Computed values

r2SCAN+SOC run on Ru5Rh2 in C2/m, (100) surface, 4.4 Å film finished: near-Fermi-level density of states (DOS, window half-width ≈ 0.2 eV) = 1.482 states/eV per atom